Simulation summary

wurtzite zinc oxide, Ag_Zn–Mg_Zn pair, charge +1, spin 1, about C1 symmetry, nucleus: Zn with 4 O at 1.95 to 2.01 Å, 3.41 Å from the atom with the most spin; r²SCAN on HSE06 geometries (remark: the isotropic part lacks core polarization); ⁶⁷Zn isotropic hyperfine interaction A_iso: -6.09 MHz; ⁶⁷Zn dipolar hyperfine coupling T (A∥ = a_iso + 2T): -0.78 MHz
alpha-Al2O3 (R-3c), C on O's site next to Zn on Al's site, charge 0, spin 1/2, about C1 symmetry, nucleus: Zn with 4 O at 1.93 to 2.11 Å, part of the defect, 2.46 Å from the atom with the most spin; HSE06 (remark: this charge is never the stable one; the isotropic part lacks core polarization); ⁶⁷Zn isotropic hyperfine interaction A_iso: -0.75 MHz; ⁶⁷Zn dipolar hyperfine coupling T (A∥ = a_iso + 2T): 3.50 MHz
monoclinic InGaZnO4 (IGZO) (P2/m, monoclinic), N_i center, Ga and Zn ordered in rows, charge 0, spin 1/2, about Cs symmetry, nucleus: Zn with 4 O at 1.96 to 1.99 Å, 3.22 Å from the atom with the most spin, mean of 2 alike; r²SCAN on HSE06 geometries (remark: the isotropic part lacks core polarization); ⁶⁷Zn isotropic hyperfine interaction A_iso: -0.37 MHz; ⁶⁷Zn dipolar hyperfine coupling T (A∥ = a_iso + 2T): 0.16 MHz